At the HSE06 level, CuAu-ordered Ga0.5Al0.5As (temperature: 100) shows a c-axis lattice thermal conductivity at 100 K from the Boltzmann transport equation with HSE06 of 176.31 W/m·K.